Relaxed structures from a DFT study of these cases:
- a 2-atom Fe cluster on monolayer h-BN
- a single Fe adatom on monolayer h-BN
- a 3-atom Fe cluster on monolayer h-BN
- a 4-atom Fe cluster on monolayer h-BN
- a 5-atom Fe cluster on monolayer h-BN
- a 6-atom Fe cluster on monolayer h-BN

They can include metastable forms and reference structures, such as a clean host or a free molecule. Learned potentials proposed many of the starting structures, and made any amorphous part.

A slab (B25Fe6N25, net moment 18 μB), relaxed in PBEsol:
56
Lattice="12.5185 0 0 6.2592 10.8413 0 0 0 18.5311" pbc="T T F"
B 7.51 0 1.913
B 10.014 0.005 1.946
N 1.252 0.723 1.949
N 3.755 0.719 1.934
N 6.259 0.719 1.915
N 8.763 0.723 1.923
N 11.267 0.724 1.944
B 8.766 2.165 1.945
B 11.267 2.169 1.943
N 10.016 2.891 1.943
N 11.268 5.06 1.947
B 11.266 6.506 1.938
N 10.017 7.229 1.943
N 12.515 7.229 1.933
B 10.016 8.674 1.932
B 12.516 8.674 1.917
N 8.765 9.397 1.944
N 11.266 9.396 1.906
N 13.767 9.398 1.915
B 8.763 10.84 1.939
B 11.266 10.839 1.917
B 0.002 0.004 1.962
B 1.25 2.166 1.971
B 3.757 2.16 2.002
B 6.257 2.16 1.98
N 2.502 2.886 2.017
N 7.514 2.884 1.982
N 12.519 2.891 1.958
B 7.531 4.325 2.032
B 10.02 4.336 1.961
B 12.515 4.336 1.97
N 8.771 5.06 2.003
N 13.765 5.061 2.016
B 8.767 6.512 2.016
B 13.764 6.511 2.001
B 7.519 8.673 2.017
B 15.014 8.676 1.98
B 17.526 8.696 2.035
N 6.264 9.402 2.006
N 16.269 9.402 1.982
N 5.007 2.872 2.053
B 15.002 4.325 2.078
N 7.527 7.236 2.1
N 15.006 7.237 2.052
N 3.739 5.05 2.217
N 6.278 5.047 2.156
N 5.006 7.25 2.159
B 5.012 4.306 2.277
B 6.279 6.516 2.32
B 16.25 6.523 2.274
Fe 6.231 4.994 4.234
Fe 4.948 7.23 4.239
Fe 3.916 5.15 4.302
Fe 4.935 4.255 6.126
Fe 5.946 6.313 6.069
Fe 16.177 6.477 6.129

A slab (B25Fe6N25, net moment 18 μB), relaxed in rev-vdW-DF2:
56
Lattice="12.5465 0 0 6.2732 10.8656 0 0 0 18.5725" pbc="T T F"
B 7.527 0 1.931
N 6.274 0.721 1.932
N 8.783 0.725 1.939
N 12.543 7.245 1.948
B 12.545 8.693 1.937
N 11.292 9.416 1.931
N 13.798 9.419 1.932
B 11.292 10.863 1.937
B 0.002 0.004 1.975
B 2.51 -0.001 1.957
B 10.036 0.004 1.958
N 1.255 0.725 1.965
N 3.764 0.721 1.95
N 11.292 0.725 1.96
B 1.253 2.171 1.983
B 3.765 2.166 2.001
B 6.272 2.165 1.981
B 8.786 2.17 1.957
B 11.292 2.173 1.961
N 2.508 2.894 2.017
N 5.019 2.882 2.038
N 7.53 2.892 1.983
N 10.038 2.897 1.958
N 12.547 2.897 1.974
B 7.546 4.336 2.029
B 10.041 4.346 1.973
B 12.543 4.345 1.982
N 8.789 5.071 2.004
N 11.293 5.07 1.963
N 13.797 5.072 2.015
B 8.786 6.525 2.016
B 11.291 6.52 1.955
B 13.795 6.524 1.999
N 10.039 7.245 1.959
N 15.043 7.252 2.036
B 7.535 8.693 2.018
B 10.039 8.693 1.952
B 15.048 8.695 1.98
B 17.565 8.714 2.031
N 6.277 9.422 2.007
N 8.785 9.418 1.961
N 16.306 9.422 1.983
B 15.037 4.336 2.069
N 7.541 7.252 2.083
B 5.022 4.319 2.243
N 3.75 5.063 2.199
N 6.29 5.059 2.152
B 16.288 6.536 2.239
N 5.017 7.264 2.154
B 6.292 6.53 2.286
Fe 6.242 4.994 4.279
Fe 3.905 5.15 4.336
Fe 4.951 7.248 4.286
Fe 5.963 6.326 6.123
Fe 4.935 4.241 6.166
Fe 16.191 6.492 6.17
